First-principles data

Calculations on the (110) surface of BeTe in F-43m with r²SCAN yield a surface energy γ of 0.45 J/m².
Calculations on the (11-1) AuCsCl4 surface in C2/c with r²SCAN+rVV10 yield a surface energy γ of 0.24 J/m².